Calculated properties

## ZnAlAsS (space group #160)
r2SCAN results
work of adhesion W_ad on Ag(001) (r2SCAN): 0.59 J/m^2
specific interfacial energy in contact with silver (001) using the r2SCAN functional: 1.06 J/m^2
W_ad/W_coh with Ag(001) (r2SCAN): 0.30